Q: What does transition-state theory on ωB97M-V//r2SCAN+rVV10 give for HfCl4 adsorbed on amorphous Si3N4 with 4.3 NH2 and 4.3 NH per nm² (1.16 nm² cell) (remark: not checked against measurements; one patch of a glass that a learned potential made; the slab has a lower form)?
A: The Arrhenius activation energy for molecular desorption (250 °C) is 2.18 eV, the common logarithm of k_des in s⁻¹ for the molecularly adsorbed species leaving intact at 150 °C is -8.2, the common logarithm of k_des in s⁻¹ for the molecularly adsorbed species leaving intact at 250 °C is -3.2, the common logarithm of k_des in s⁻¹ for the molecularly adsorbed species leaving intact at 350 °C is 0.1 and the common logarithm of k_des in s⁻¹ for the molecularly adsorbed species leaving intact at 450 °C is 2.5.

Task: estimate the transition-state theory on ωB97M-V//r2SCAN+rVV10 result for Mo(CO)6 adsorbed on a full inhibitor layer of 1,2,4-triazole (bound by triazole + OH* → C2H2N3* + H2O; 3.4 per nm²), less one molecule per cell, on a-SiO₂ with an OH site density of 4.1 sites/nm² (1.45 nm² periodic slab model) (remark: not checked against measurements; one patch of a glass that a learned potential made; the slab has a lower form; with estimated vibrations).
Answer: Arrhenius activation energy for molecular desorption (250 °C) 0.63 eV, common logarithm of k_des in s⁻¹ for the molecularly adsorbed species leaving intact at 150 °C 8.8, common logarithm of k_des in s⁻¹ for the molecularly adsorbed species leaving intact at 250 °C 10.3 and common logarithm of k_des in s⁻¹ for the molecularly adsorbed species leaving intact at 350 °C 11.3